First-principles data

Calculations on orthorhombic Cu2ZnSnS2Te2 in Fmm2, No. 42 (P = 4 GPa) with r2SCAN meta-GGA yield a volume per atom of 22.7 Å³ per atom.

Calculations on tetragonal La4Y2SnSiC2 in I4/mmm, No. 139 with PET-MAD-S 1.6 (machine-learned potential) yield a volume per atom of 25.9 Å³ per atom.

With r2SCAN meta-GGA, we obtain for monoclinic Tl4IrO4 in C2/m, No. 12 a volume per atom of 21.4 Å³ per atom.

With HSE06 hybrid DFT, we obtain for monoclinic BeZnCdTe3 in Cc, No. 9 a volume per atom of 28.4 Å³ per atom.

With HSE06 hybrid DFT, we obtain for rhombohedral CaCu4P2 in R-3m, No. 166 a volume per atom of 15.1 Å³ per atom.

With PET-OMAD-S (machine-learned potential), we obtain for orthorhombic NaMg2InSe2S2 in Fmm2, No. 42 a volume per atom of 26.1 Å³ per atom.

Calculations on orthorhombic ordered CsCl0.2I0.8 in Immm, No. 71 with DFT (PBEsol) yield a volume per atom of 52.6 Å³ per atom.

Calculations on TiGeO4 in I-4m2 (-2% biaxial strain in the (001) plane) with DFT (PBEsol) yield a volume per atom of 10.9 Å³ per atom.